Computed values

1. CsVO5Se in #4: r2SCAN (remark: without LO-TO splitting) highest phonon wavenumber at q = 0 (without LO–TO splitting) 987 cm⁻¹
2. TaRhP in Pnma: r2SCAN (remark: has imaginary modes; without LO-TO splitting) highest phonon wavenumber at q = 0 (without LO–TO splitting) 403 cm⁻¹
3. LaCeN2 (lanthanum cerium nitride) in #166: r2SCAN (remark: without LO-TO splitting) highest phonon wavenumber at q = 0 (without LO–TO splitting) 391 cm⁻¹
4. NiTiTaO6 (nickel titanium tantalum oxide) in #102: r2SCAN+U (remark: without LO-TO splitting) highest phonon wavenumber at q = 0 (without LO–TO splitting) 823 cm⁻¹
5. YP3O9 in P21/m: r2SCAN (remark: without LO-TO splitting) highest phonon wavenumber at q = 0 (without LO–TO splitting) 1348 cm⁻¹
6. FeBrO2 in #13: r2SCAN+U (remark: has imaginary modes; without LO-TO splitting) highest phonon wavenumber at q = 0 (without LO–TO splitting) 566 cm⁻¹
7. Nb4NiSi (niobium nickel silicide) in #124: r2SCAN (remark: without LO-TO splitting) highest phonon wavenumber at q = 0 (without LO–TO splitting) 442 cm⁻¹
8. LiMnAs (lithium manganese arsenide) in #129: r2SCAN (remark: without LO-TO splitting) highest phonon wavenumber at q = 0 (without LO–TO splitting) 353 cm⁻¹
9. YVF7 (yttrium vanadium fluoride) in #14: r2SCAN+U (remark: without LO-TO splitting) highest phonon wavenumber at q = 0 (without LO–TO splitting) 718 cm⁻¹
10. calcium ferrite-type CaAl2O4 in #62: r2SCAN (remark: without LO-TO splitting) highest phonon wavenumber at q = 0 (without LO–TO splitting) 795 cm⁻¹
11. bytízite (Cu3SbSe3): r2SCAN (remark: without LO-TO splitting) highest phonon wavenumber at q = 0 (without LO–TO splitting) 223 cm⁻¹
12. Na3Cr2H9 (sodium chromium hydride) in #164: r2SCAN (remark: has imaginary modes; without LO-TO splitting) highest phonon wavenumber at q = 0 (without LO–TO splitting) 1890 cm⁻¹
13. Sr2Bi2O7 (strontium bismuth oxide) in #74: r2SCAN (remark: without LO-TO splitting) highest phonon wavenumber at q = 0 (without LO–TO splitting) 681 cm⁻¹
14. Cs2CrF6 (cesium chromium fluoride) in #225: r2SCAN+U (remark: without LO-TO splitting) highest phonon wavenumber at q = 0 (without LO–TO splitting) 604 cm⁻¹
15. Ni2Ag2TeO6 in #12: r2SCAN+U (remark: has imaginary modes; without LO-TO splitting) highest phonon wavenumber at q = 0 (without LO–TO splitting) 628 cm⁻¹
16. SnAgTeO6 in #15: r2SCAN (remark: without LO-TO splitting) highest phonon wavenumber at q = 0 (without LO–TO splitting) 686 cm⁻¹
17. GaInCuAgTe4 in #82: r2SCAN+rVV10 (remark: without LO-TO splitting) highest phonon wavenumber at q = 0 (without LO–TO splitting) 204 cm⁻¹
18. K3CrO4 in Fmm2: r2SCAN+U (remark: without LO-TO splitting) highest phonon wavenumber at q = 0 (without LO–TO splitting) 809 cm⁻¹
19. SrY2PdO5 (strontium yttrium palladium oxide) in #127: r2SCAN (remark: has imaginary modes; without LO-TO splitting) highest phonon wavenumber at q = 0 (without LO–TO splitting) 746 cm⁻¹
20. MnInGaS4 (manganese indium gallium sulfide) in #160: r2SCAN+rVV10 (remark: without LO-TO splitting) highest phonon wavenumber at q = 0 (without LO–TO splitting) 382 cm⁻¹
21. BaAgSe2O6 in #15: r2SCAN (remark: has imaginary modes; without LO-TO splitting) highest phonon wavenumber at q = 0 (without LO–TO splitting) 855 cm⁻¹
22. TeO3 in P6322: r2SCAN (remark: without LO-TO splitting) highest phonon wavenumber at q = 0 (without LO–TO splitting) 802 cm⁻¹
23. AgZn3F8 (silver zinc fluoride) in #8: r2SCAN (remark: has imaginary modes; without LO-TO splitting) highest phonon wavenumber at q = 0 (without LO–TO splitting) 526 cm⁻¹
24. CaCu5-type Cu5La: r2SCAN (remark: without LO-TO splitting) highest phonon wavenumber at q = 0 (without LO–TO splitting) 241 cm⁻¹
25. LaY15O24 (lanthanum yttrium oxide) in #5: r2SCAN (remark: without LO-TO splitting) highest phonon wavenumber at q = 0 (without LO–TO splitting) 588 cm⁻¹
26. potassium 5-azidotetrazolate (KCN7) in #14: r2SCAN (remark: without LO-TO splitting) highest phonon wavenumber at q = 0 (without LO–TO splitting) 2258 cm⁻¹
27. CsAgH2 (cesium silver hydride) in #122: r2SCAN (remark: without LO-TO splitting) highest phonon wavenumber at q = 0 (without LO–TO splitting) 1480 cm⁻¹
28. CrSiF6·4H2O in #14: r2SCAN+U+rVV10 (remark: without LO-TO splitting) highest phonon wavenumber at q = 0 (without LO–TO splitting) 3644 cm⁻¹
29. CaTiF5 in C2/c: r2SCAN+U (remark: without LO-TO splitting) highest phonon wavenumber at q = 0 (without LO–TO splitting) 597 cm⁻¹
30. La5AuSe8 in I-4: r2SCAN+rVV10 (remark: has imaginary modes; without LO-TO splitting) highest phonon wavenumber at q = 0 (without LO–TO splitting) 179 cm⁻¹
31. Ge3Se4 in #12: r2SCAN (remark: has imaginary modes; without LO-TO splitting) highest phonon wavenumber at q = 0 (without LO–TO splitting) 242 cm⁻¹
32. C4H14N2O10Te2V2 in #2: r2SCAN+U+rVV10 (remark: without LO-TO splitting) highest phonon wavenumber at q = 0 (without LO–TO splitting) 3361 cm⁻¹